According to PW6B95-D3(BJ)//ωB97X-D3(BJ), the gas-phase conversion of Ta(CH₃)₃Cl₂ to Ta(CH₃O)(CH₃)₃Cl via protonolysis by CH₃OH with release of HCl (remark: the same calculation in ωB97M-V missed its lab check on activation energies) has an activation enthalpy at 298 K (from separated reactants, singlet path) of 20.4 kJ/mol.
According to PW6B95-D3(BJ)//ωB97X-D3(BJ), the gas-phase conversion of ZrF₃I to ZrF₂I₂ via protonolysis by HI with release of HF (remark: the same calculation in ωB97M-V missed its lab check on activation energies; the saddle lies below the separated products) has an activation enthalpy at 298 K (from separated reactants, singlet path) of 32.9 kJ/mol.
At the PW6B95-D3(BJ)//ωB97X-D3(BJ) level, the gas-phase protolysis Al(CH3CH(CH3)O)(CH3)2 + CH3C(O)OH → Al(CH3CH(CH3)O)(CH3C(O)O)(CH3) + CH4 (remark: the same calculation in ωB97M-V missed its lab check on activation energies) shows an activation enthalpy at 298 K (from separated reactants, singlet path) of -73.1 kJ/mol.
According to CCSD(T)//ωB97X-D3(BJ), the gas-phase conversion of Ru(OH)₂Cl₂ to Ru(OH)₃Cl via protonolysis by H₂O with release of HCl (remark: the same calculation in ωB97M-V missed its lab check on activation energies; the saddle lies below the separated products; its basis overbinds saddles with such heavy atoms, so the barrier is probably too low) has an activation enthalpy at 298 K (from separated reactants, singlet path) of -10.7 kJ/mol.
At the PW6B95-D3(BJ)//ωB97X-D3(BJ) level, the gas-phase protolysis Ni(CH2CHCH2)Cp + PH3 → Ni(PH2)Cp + CH3CHCH2 (remark: the same calculation in ωB97M-V missed its lab check on activation energies) shows an activation enthalpy at 298 K (from separated reactants, triplet path) of 109.9 kJ/mol.
According to PW6B95-D3(BJ)//ωB97X-D3(BJ), the gas-phase oxidative addition TaHCp2 + CH4 → TaH2(CH3)Cp2 (remark: the same calculation in ωB97M-V missed its lab check on activation energies; strong spin-orbit coupling is left out) has an activation enthalpy at 298 K (from separated reactants, singlet path) of 22.8 kJ/mol.
According to PBE0-D3(BJ)//ωB97X-D3(BJ), the gas-phase conversion of BClI₂ to BI₃ via protonolysis by HI with release of HCl (remark: the same calculation in ωB97M-V missed its lab check on activation energies) has an activation enthalpy at 298 K (from separated reactants, singlet path) of 80.4 kJ/mol.
According to PBE0-D3(BJ)//ωB97X-D3(BJ), the oxidative addition reaction PtCl₂(CO) + PH₃ → PtH(PH₂)Cl₂(CO) in the gas phase (remark: the same calculation in ωB97M-V missed its lab check on activation energies) has an activation enthalpy at 298 K (from separated reactants, singlet path) of -82.2 kJ/mol.